Computed values

[rev-vdW-DF2] C49-TiSi2(021), Si termination, with F in a subsurface interstitial site, axes a < c < b, 1.2 F atoms/nm², most stable site 2.37 to 4.73 Å deep (remark: the real surface would probably be partly covered by its own adatoms; metastable, as a structure with a displaced host atom lies lower): height of F above the clean surface's top atoms = -3.80 Å, distance from F to the nearest Si = 1.72 Å, distance from F to the nearest Ti = 2.06 Å, Bader charge of F = -0.96 e
[PBEsol on HSE06 geometries] hexagonal GaN, Al–F defect pair (Al_{Ga}–F_{i}), charge 0, spin 1/2, about Cs symmetry, nucleus: Ga with 4 N at 1.88 to 1.95 Å, 1.88 Å from the atom with the most spin (remark: this charge is never the stable one): quadrupole coupling eQVzz/h of ⁶⁹Ga = 18.3 MHz, net spin on the atom (in its Voronoi cell) = -0.001 electrons
[RPBE//r2SCAN+rVV10] clean GaAs(001) beta2(2x4), neutral S atom on As's site, surface cell area 2.55 nm² (remark: r2SCAN+rVV10 missed its lab check; includes a rearrangement of the surface; the reference has a trapped carrier, so it depends on that one's depth): segregation energy from the seventh atomic layer to the third atomic layer (a threefold site next to one anion) (negative if favourable) = -0.62 eV
[PBEsol ΔSCF on r2SCAN+rVV10 geometries] surface-hydroxylated m-HfO2(001) (7.6 OH_br/nm²), O atom (in CHO2; bonded to C; accepting 2 H bonds from O) of reacted HCOOH (split into CHO2 (on Hf) and H (on O)), adsorption density 0.95 nm⁻² (remark: its lab check passed, but had no case like this; other products may be lower): core-level O 1s binding energy (from the vacuum level of the adsorbate-free surface, calibrated to one measured line) = 537.04 eV, core-level O 1s binding-energy shift (relative to the substrate's own line) = 1.64 eV
[r2SCAN+rVV10] bilayer of ZrSSe (Se-Zr-S from the bottom) on ZrSSe (S-Zr-Se from the bottom) in AbC AbC stacking, atomic planes listed from the bottom, A/B/C for anions and a/b/c for cations (remark: not checked against measurements): interlayer spacing between the facing atomic planes = 3.082 Å, interlayer shear mode of rigid layers = 19.1 cm-1, interlayer breathing mode of rigid layers = 34.9 cm-1
[r2SCAN + one-dimensional multiphonon theory with HSE06 coupling] diamond (C), Al–vacancy defect pair (Al_{C}–Vac_{C}), total magnetic moment 1 μB for q = 0 and 2 μB for q = -1 (remark: from an extrapolated curve; other routes probably dominate; such values missed their lab check badly, and real capture can be far faster): direct multiphonon capture cross-section at 300 K (hole capture at charge -1) = 2.1e-21 cm²
[DFT (PBEsol)] hydroxylated m-ZrO2(001) (7.5 μ-OH per nm²), band of the O-H stretch of hydrogen-bonded OH bonded to two Zr (the lower in wavenumber of 2 such; one mode per cell) at the reacting site after the step O-H* + SiMe3(NMe2) → O-SiMe3* + HNMe2, 1.1 nm² supercell (remark: not checked against measurements; the product may have lower forms; rough, from few k-points): infrared intensity (per cell, summed over both in-plane directions) = 1900 km/mol
[rev-vdW-DF2] *MoF6 → *MoF5 + *F on CH3*-precovered Mo(110), 3.6 CH3* nm⁻², 1.12 nm² surface supercell (remark: the saddle is mainly another motion than the bond's breaking; further bonds break past the saddle): Mo-F distance in the transition state (breaking bond) = 3.58 Å, magnitude of the transition state's imaginary frequency (rigid slab) = 25 cm-1, net Bader charge on the adsorbate in the transition state = -1.59 e, zero-point correction to the forward barrier = -0.01 eV
[G0W0@ωB97X-D3(BJ)//ωB97X-D3(BJ)] gaseous Al(C5Me5), name: (pentamethylcyclopentadienyl)aluminium (remark: not checked against measurements): binding energy of occupied level 2 (counted from the highest, with levels of like energy grouped) = 8.3 eV, binding energy of occupied level 3 (counted from the highest, with levels of like energy grouped) = 11.8 eV, binding energy of occupied level 4 (counted from the highest, with levels of like energy grouped) = 12.7 eV, binding energy of occupied level 5 (counted from the highest, with levels of like energy grouped) = 12.7 eV, binding energy of occupied level 6 (counted from the highest, with levels of like energy grouped) = 13.4 eV, binding energy of occupied level 7 (counted from the highest, with levels of like energy grouped) = 14.0 eV
[optB88-vdW//rev-vdW-DF2] reaction Ni(dmap)2(g) → Ni(s) + Hdmap(g) + CH3N(CH3)CH2C(CH3)O(g), Hdmap: 1-dimethylamino-2-propanol, dmap: 1-dimethylamino-2-propoxide (remark: this method missed its lab check, putting depositions too far uphill): electronic reaction energy = 0.27 eV, reaction free energy with each gas at 1 bar (200 °C) = -0.99 eV, reaction free energy with each gas at 1 bar (300 °C) = -1.24 eV, reaction free energy with each gas at 1 bar (400 °C) = -1.48 eV
[PBEsol on HSE06 geometries] periclase (MgO), Os at the Mg position, charge +3, spin 3/2, about Oh symmetry, nucleus: Os with 6 O at 1.96 to 1.97 Å, part of the defect and with the most spin (remark: transition-metal guests' couplings missed their lab check; much of the isotropic part may be the PAW potential's error; the PAW potential made test molecules' isotropic parts too large; the orbital term is left out, and may be large; the isotropic part lacks core polarization): isotropic ¹⁸⁹Os hyperfine coupling a = -208 MHz
[PBEsol on HSE06 geometries] pseudomorphic Si0.5Ge0.5 on Si(001), Si vacancy (charge -2; 3.5 Å into the Si0.5Ge0.5 from the interface; nearest its centre are Si at 1.3 Å, Si at 2.1 Å and Ge at 2.1 Å) in a stack (remark: atoms' shifts narrowly missed their lab check; one small model of the interface): initial-state Si 2p binding-energy shift caused by the defect (one atom 1.3 Å from the defect's centre) = 0.41 eV, initial-state Si 2p binding-energy shift caused by the defect (one atom 2.1 Å from the defect's centre) = -0.37 eV, initial-state Ge 2p binding-energy shift caused by the defect (one atom 2.1 Å from the defect's centre, the lower in value of 2 sorts there) = -0.76 eV, initial-state Ge 2p binding-energy shift caused by the defect (one atom 2.1 Å from the defect's centre, the higher in value of 2 sorts there) = -0.62 eV, initial-state Ge 2p binding-energy shift caused by the defect (one atom 3.5 Å from the defect's centre) = -0.55 eV, initial-state Si 2p binding-energy shift caused by the defect (one atom 3.5 Å from the defect's centre) = -0.41 eV
[DD-PBE0] one Cl atom replacing one O atom in amorphous In-Ga-Zn oxide (In:Ga:Zn atomic ratio 1:4:1), O site, d(O–Ga) = 1.85, 1.90, 2.13 Å and d(O–Zn) = 2.20 Å in the defect-free cell (remark: a learned potential made the glass; not checked against measurements; one site in one model): Fermi level, counted upwards from the conduction band minimum, at which the ion takes two electrons and parts into a neutral O vacancy and a distant ion (charge +1) = -0.43 eV
[PBEsol ΔSCF on HSE06 geometries] Al2O3 on Si(001), O atom (bonded to 3 Al at 1.80 to 1.90 Å; 1.4 Å from the defect's centre; 4.7 Å into the amorphous Al2O3 from the interface) at an O vacancy (charge +2; 4.3 Å into the amorphous Al2O3 from the interface) in a stack (remark: atoms' shifts narrowly missed their lab check; one small model of the interface; includes a wider rearrangement of the stack; an unsure alignment): core-level O 1s binding-energy shift (relative to the same atom without the defect) = 0.86 eV, initial-state part of the O 1s shift (relative to the same atom without the defect) = 0.85 eV, final-state (screening) part of the O 1s shift (relative to the same atom without the defect) = 0.01 eV
[r2SCAN+rVV10] one adsorbed Na atom on an Ta(110) substrate: distance to the nearest Ta atom (at its lowest site) = 3.33 Å, height above the clean surface's outermost atom (at its lowest site) = 2.89 Å, Bader charge (at its lowest site) = 0.81 e, magnitude of its Hirshfeld spin moment (at its lowest site) = 0.00 μB
[ωB97M-V//ωB97X-D3(BJ)] reactant complex of the gas-phase oxidative addition Ir(hfac)(CO) + N2H4 → Ir(hfac)(NH2)2(CO), singlet; hfac: hexafluoroacetylacetonate (remark: not checked against measurements): enthalpy at 298 K relative to the separated reactants = -224.6 kJ/mol